DFT results

Compound  Case  Method  Remark  Adsorption energy, defined as E(adsorbate/surface) − E(surface) − E(free adsorbate) [eV]
V(NEtMe)4 adsorbed on α-cristobalite SiO2(101) with 4.9 single silanols per nm²  coverage 0.61 per nm², intact  ωB97M-V//r2SCAN+rVV10  the same calculation in r2SCAN+rVV10 missed its lab check  -1.07